Simulation summary

1. hydrogen interstitial defect in a-Sn-Zn-O, Sn/Zn = 2/1: DD-PBE0 (remark: a learned potential made the glass; not checked against measurements) RMS deviation of the transition level E(+1/-1) from its site average (only the hydride considered at q = -1) 0.22 eV
2. 4H-SiC(000-1):H (one H per top C atom) following adsorption of 3.1 HF per square nanometre, reaction HF(g) → HF(surface, split or whole), 0.98 nm² supercell: RPBE//r2SCAN+rVV10 (remark: r2SCAN+rVV10 missed its lab check on metals; a rebuilt layer, which a real surface needn't reach; on the hexagonally stacked one of this polytype's two terraces) avg. reaction energy, zero to current coverage -0.86 eV, average reaction energy from 2.0 per nm² to this coverage -1.54 eV